First-principles data

According to r²SCAN, indium(I) iodide (InI) [#194] has a ρ_calc of 3.777 g/cm³, a mean distance to the closest neighbouring atom of 3.429 Å, a lattice parameter a of 5.939 Å, a lattice parameter c of 6.959 Å and a shortest interatomic distance involving In of 3.429 Å. As measured, InI (Cmcm) has a density of 5.32 g/cm³. At the GGA-PBEsol level, tetragonal barium titanate (+2.4% biaxial strain in the (110) plane, other dimensions held) (remark: doubtful) shows a hole conductivity effective mass (directional harmonic mean) of 1.275 m0.